{"formula": "Li2MnH5 (lithium manganese hydride)", "sg": "Cmcm, #63", "case": "nonmagnetic calculation", "xc": "PBE", "density [g/cm³]": 2.31, "cohesive energy [eV/atom]": 2.47, "states at Fermi level [per eV per atom]": 0.86}
{"formula": "NaHI2", "sg": "R-3m", "xc": "PBE", "density [g/cm³]": 3.08, "energy above competing phases [meV/atom]": 29, "cohesive energy [eV/atom]": 2.11}
{"formula": "ordered Zr1.5Ti0.5Ni", "sg": "Fmm2, #42", "xc": "r²SCAN", "density [g/cm³]": 6.96, "energy above competing phases [meV/atom]": 33, "cohesive energy [eV/atom]": 5.45, "states at Fermi level [per eV per atom]": 0.89}
{"formula": "ScPtAl2 intermetallic", "sg": "Cmcm, #63", "xc": "r²SCAN", "density [g/cm³]": 7.06, "energy above competing phases [meV/atom]": -22, "cohesive energy [eV/atom]": 5.27, "states at Fermi level [per eV per atom]": 0.37}
{"formula": "NaNb2S4 (sodium niobium sulfide)", "sg": "P3m1, #156", "xc": "r2SCAN+rVV10", "density [g/cm³]": 4.16, "energy above competing phases [meV/atom]": 72, "cohesive energy [eV/atom]": 5.19, "states at Fermi level [per eV per atom]": 0.38}
{"formula": "Ca3Li4Si2N6", "sg": "C2/m, #12", "xc": "r²SCAN", "density [g/cm³]": 2.87, "cohesive energy [eV/atom]": 4.53}
{"formula": "HfNiGe", "sg": "Pnma", "xc": "PBE", "density [g/cm³]": 11.08, "energy above competing phases [meV/atom]": -64, "cohesive energy [eV/atom]": 5.70, "states at Fermi level [per eV per atom]": 0.15}
{"formula": "Ba2Cu5P7 (barium copper phosphide)", "sg": "P-4m2, #115", "xc": "r²SCAN", "density [g/cm³]": 5.06, "energy above competing phases [meV/atom]": 56, "cohesive energy [eV/atom]": 3.88, "states at Fermi level [per eV per atom]": 0.37}
{"formula": "LaBC3", "sg": "Pbam, #55", "xc": "PBE", "density [g/cm³]": 5.44, "energy above competing phases [meV/atom]": 40, "cohesive energy [eV/atom]": 7.04, "states at Fermi level [per eV per atom]": 0.28}
{"formula": "AgOTf", "sg": "R-3, #148", "xc": "r2SCAN+D4", "density [g/cm³]": 3.35, "energy above competing phases [meV/atom]": 128}
{"formula": "Ta2Be17 intermetallic", "sg": "R-3m, #166", "xc": "r²SCAN", "density [g/cm³]": 5.14, "energy above competing phases [meV/atom]": -26, "cohesive energy [eV/atom]": 4.43, "states at Fermi level [per eV per atom]": 0.19, "observed": "density 5.1 g/cm³"}
{"formula": "Ti2Nb3Ge3 (titanium niobium germanide)", "sg": "Cmcm, #63", "xc": "r²SCAN", "density [g/cm³]": 7.55, "cohesive energy [eV/atom]": 5.65, "states at Fermi level [per eV per atom]": 0.735}